DFT results

* Ge2Si (space group Pmn21), uniaxial strain ∥ [001]: -1.5%: GFN1-xTB (tight binding) energy relative to the unstrained cell 1.212 meV/atom, uniaxial stress, positive in tension -1.084 GPa
* beta-tin-type InSb, +0.5% (001) biaxial strain: PET-OMAD-S (machine-learned potential) energy relative to the unstrained cell 0.418 meV/atom, mean in-plane stress, positive in tension 0.495 GPa
* Co3Ni2Si10 (space group Immm), +3% (001) biaxial strain: SevenNet-l3i5 (machine-learned potential) energy relative to the unstrained cell 12.59 meV/atom, mean in-plane stress, positive in tension 4.776 GPa
* Pt3Pb2TeS (space group R3m), +1.5% (0001) biaxial strain: DFT (PBE) energy relative to the unstrained cell 1.127 meV/atom, mean in-plane stress, positive in tension 0.610 GPa